According to rev-vdW-DF2, an ordered monolayer of the aminosilane C16H21NSi (O-H* + R-SiMe2(NMe2) → O-SiMe2R* + HNMe2, R = biphenyl-4-yl) on α-cristobalite SiO2(101) (4.9 single silanols/nm²) (2.45 molecules per nm², 2 per cell) (remark: this kind of calculation missed its lab check) has a coating thickness t (highest atom of the surface before coating to highest atom of the monolayer, H ignored) of 7.1 Å. According to rev-vdW-DF2, an ordered monolayer of the carboxylic acid C5H10O2 (R-COOH → RCOO* + H*, R = butyl, H* on a surface anion) on bare m-HfO2(-111) surface (4.58 molecules per nm², 2 per cell) (remark: this kind of calculation missed its lab check) has a coating thickness t (highest atom of the surface before coating to highest atom of the monolayer, H ignored) of 5.5 Å. According to rev-vdW-DF2, an ordered monolayer of the amine C18H39N (R-NH2 → RNH2*, R = octadecyl) on clean Mo(110) single-crystal surface (4.09 molecules per nm², 2 per cell) (remark: this kind of calculation missed its lab check) has a coating thickness t (highest atom of the surface before coating to highest atom of the monolayer, H ignored) of 18.6 Å. According to rev-vdW-DF2, an ordered monolayer of the carboxylic acid C3H6O2 (R-COOH → RCOO* + H*, R = ethyl, H* on a surface anion) on adsorbate-free anatase TiO2(101) (5.17 molecules per nm², 2 per cell) (remark: this kind of calculation missed its lab check; protons moved, so the layer isn't quite the equation's product) has a coating thickness t (highest atom of the surface before coating to highest atom of the monolayer, H ignored) of 4.8 Å. According to rev-vdW-DF2, an ordered monolayer of the thiol C6H6S (R-SH → RS* + ½ H2, R = phenyl) on bare Cu(100) (4.51 molecules per nm², 2 per cell) (remark: this kind of calculation missed its lab check; without the metal adatoms that real thiolates bind) has a coating thickness t (highest atom of the surface before coating to highest atom of the monolayer, H ignored) of 5.9 Å. According to rev-vdW-DF2, an ordered monolayer of the alkyne C14H26 (R-C≡CH → RCC* + ½ H2, R = dodecyl) on bare Co(0001) (4.76 molecules per nm², 1 per cell) (remark: this kind of calculation missed its lab check) has a coating thickness t (highest atom of the surface before coating to highest atom of the monolayer, H ignored) of 14.4 Å. According to rev-vdW-DF2, an ordered monolayer of the alcohol C18H38O (R-OH → RO* + H*, R = octadecyl, H* on a surface anion) on bare α-Al2O3(0001) (5.11 molecules per nm², 1 per cell) (remark: this kind of calculation missed its lab check) has a coating thickness t (highest atom of the surface before coating to highest atom of the monolayer, H ignored) of 22.0 Å. At the rev-vdW-DF2 level, an ordered monolayer of the carboxylic acid C11H5F17O2 (R-COOH → RCOO* + ½ H2, R = 1H,1H,2H,2H-perfluorodecyl) on clean Ru(0001) single-crystal surface (2.65 molecules per nm², 1 per cell) (remark: this kind of calculation missed its lab check) shows a coating thickness t (highest atom of the surface before coating to highest atom of the monolayer, H ignored) of 12.2 Å. At the rev-vdW-DF2 level, an ordered monolayer of the amine C10H6F17N (R-NH2 → RNH2*, R = 1H,1H,2H,2H-perfluorodecyl) on bare m-WO3(001) surface (1.84 molecules per nm², 1 per cell) (remark: this kind of calculation missed its lab check) shows a coating thickness t (highest atom of the surface before coating to highest atom of the monolayer, H ignored) of 7.4 Å. At the rev-vdW-DF2 level, an ordered monolayer of the carboxylic acid C5H10O2 (R-COOH → RCOO* + ½ H2, R = butyl) on clean Ta(110) single-crystal surface (4.35 molecules per nm², 1 per cell) (remark: this kind of calculation missed its lab check; a carboxylate has bent over, and binds through its carbon too) shows a coating thickness t (highest atom of the surface before coating to highest atom of the monolayer, H ignored) of 5.8 Å. According to rev-vdW-DF2, an ordered monolayer of the thiol C6H6S (R-SH → RS* + ½ H2, R = phenyl) on clean Ag(111) single-crystal surface (4.63 molecules per nm², 2 per cell) (remark: this kind of calculation missed its lab check; without the metal adatoms that real thiolates bind) has a coating thickness t (highest atom of the surface before coating to highest atom of the monolayer, H ignored) of 6.1 Å. At the rev-vdW-DF2 level, an ordered monolayer of the phosphonic acid C8H19O3P (R-PO(OH)2 → RPO3* + H2, R = octyl) on clean TiN(100) (3.74 molecules per nm², 1 per cell) (remark: this kind of calculation missed its lab check) shows a coating thickness t (highest atom of the surface before coating to highest atom of the monolayer, H ignored) of 9.9 Å.